First-principles data

1. Cl6 Cs2 Na1 Ti1, film with its surfaces parallel to the (110) planes, approx. thickness 11 Å, I instead of the outermost Cl: HSE06 largest spin moment on one atom 0.890 μB